Simulation summary

With LDA, we obtain for a substitutional Nb impurity at the vanadium site (8-fold site) in V₇Sn (I4/mmm) (1 in 28) a DOS within ~0.4 eV of E_F of 1.242 states/eV per atom.
With LDA, we obtain for ZrNiBi (F-43m) a DOS within ~0.2 eV of E_F of 0.669 states/eV per atom and a mean Fermi velocity ⟨v_F⟩ of 4.352 10⁵ m/s.
Calculations on a neutral O vacancy (site 3 of 3) in HfGe3O8 (C2/m) (36-atom cell) with vdW-DF2 yield a computed max. energy gap near E_F of 1.870 eV and a computed energy gap between occupied and unoccupied states of 1.870 eV.
Calculations on a substitutional Pd impurity at the Rh site (next to 4 Mg and 4 Y) in MgY₂Rh₃ (P3̄m1) (1 in 18) with PBEsol yield an energy of substitution of -0.32 eV.
Calculations on a substitutional As impurity at the S site (4-fold site) in a sheet of HRhS₂ (1 in 16) with HSE06 (remark: doubtful) yield a vacuum work function of 5.94 eV.
Calculations on V2MoRu (P4/mmm) with vdW-DF2 yield a DOS within ~0.4 eV of E_F of 0.749 states/eV per atom.
Calculations on a neutral Ge vacancy in Nb₅BGe₃ (P6₃/mcm) (36-atom cell, from the pure elements) with HSE06 (remark: doubtful: it includes the strain energy of another functional's geometry) yield a ΔE_f of 3.26 eV.
With PBEsol, we obtain for the (110) SrSc₄Zn₅ surface (P4/mmm) (9.6 Å film) a γ_surf of 1.15 J/m2.
With r2SCAN, we obtain for ordered Cd₀.₈Hg₀.₂Se₀.₂Te₀.₈ (I4̄) an electron effective mass of 0.07 m_0.
Calculations on ordered Sc₂Ga₂.₅Al₀.₅ (P4/m) with LDA yield a DOS within ~0.4 eV of E_F of 0.499 states/eV per atom.
Calculations on FeCoPtNi (R3m) with r2SCAN yield an enthalpy of formation of -0.01 eV atom⁻¹.
Calculations on the (110) surface of Zr4CrZn3 (P4/mmm) (4.6 Å film) with HISS (remark: doubtful) yield a vacuum work function of 4.08 eV.
Calculations on a substitutional Ge impurity at the In site (site 3 of 4) in In₇P₆As (Imm2) (1 in 14) with PBEsol (remark: doubtful) yield an energy of substitution of 0.96 eV.
Calculations on As substituting for Nb in fergusonite YNbO4 (C2/c) (1 in 4) with r2SCAN yield an energy of substitution of 5.17 eV.
Calculations on a substitutional Cd impurity at the As site in famatinite-type Cu₃AsSe₄ (1 in 4) with SG4 yield a DOS within ~0.4 eV of E_F of 0.473 states/eV per atom.
Calculations on LaPdIn₄ (Cmcm) with PBEsol yield a θ_D from the mean sound velocity of 231.2 K.
With r²SCAN+rVV10, we obtain for MgRh2BiO6 (R3) a DOS within ~0.4 eV of E_F of 0.272 states/eV per atom.
Calculations on a substitutional Ta impurity at the Te site in β-TeO₃ (1 in 8) with TASK yield a M_tot per cell of 0.998 μ_B and a highest spin moment of any atom of 0.054 μ_B.
With HSE06, we obtain for the (110) ordered AlP₀.₅Sb₀.₅ surface (I4̄2d) (6.2 Å film) an ionization potential of 5.55 eV.
Calculations on a neutral Sn interstitial in SnGe₁₃ (P1) (28-atom cell, Sn-rich) with r²SCAN+rVV10 (remark: doubtful: a label or description may not fit the structure that was computed) yield a ΔE_f of 4.12 eV.
With LDA, we obtain for a substitutional Si impurity at the As site in InAsS (P2₁/m) (1 in 8) (remark: doubtful: it includes the strain energy of another functional's geometry) an energy of substitution of 0.64 eV.
Calculations on a neutral vanadium-on-Ga antisite defect in V₅Ga₂C₃ (R3̄m) (40-atom cell) with PBEsol yield a DOS within ~0.4 eV of E_F of 0.575 states/eV per atom.
With SevenNet-l3i5 (machine-learned potential), we obtain for the (100) LuSeO₃F surface (P2₁/m) (8.5 Å film) a γ_surf of 0.46 J/m2.
With HSE06, we obtain for the (100) Nb₃N surface (Pnma) (8.2 Å film) a vacuum work function of 3.58 eV.
Calculations on MoMnFeAl (F-43m) with PBEsol yield an enthalpy of formation of -0.23 eV atom⁻¹.
With TM, we obtain for a (100)-oriented film of MoCo₂Pt (about 7 Å thick, with Ir for the outermost Co) a DOS within ~0.2 eV of E_F of 0.932 states/eV per atom, a spin polarisation of the electronic states near the Fermi level of -16.43 % and a highest spin moment of any atom of 1.413 μ_B.
Calculations on CrTi₃TaC₅ (R3m) with PBEsol yield a DOS within ~0.4 eV of E_F of 0.404 states/eV per atom, a spin polarisation of the electronic states near the Fermi level of 28.93 % and a highest spin moment of any atom of 1.203 μ_B.
With r2SCAN, we obtain for a neutral Li vacancy in RbLi₂F₃ (I4/mmm) (30-atom cell, from the pure elements) a ΔE_f of 6.85 eV.
With LDA, we obtain for Ca5ZnPb3 (P63/mcm) a DOS within ~0.4 eV of E_F of 0.618 states/eV per atom.
With PBEsol, we obtain for a neutral vanadium-on-Li antisite defect (site 5 of 5) in Li₃VF₆ (C2/c) (60-atom cell) a M_tot per cell of 16 μ_B and a highest spin moment of any atom of 2.047 μ_B.
Calculations on NiHfAs₂ (P4/nmm) with LDA yield an enthalpy of formation of -0.73 eV atom⁻¹.
With AM05, we obtain for Sc₅SiS₄ (I4/m) a DOS within ~0.4 eV of E_F of 0.429 states/eV per atom.